First-principles data

| Crystal | Space group | System | Method | Calculated largest energy gap near the Fermi level [eV] | Calculated occupied-unoccupied gap [eV] |
|---|---|---|---|---|---|
| trigonal Li2TiN2 | P-3m1 | neutral O interstitial, 45-atom cell | GGA-PBEsol | 0.868 | 0.000 |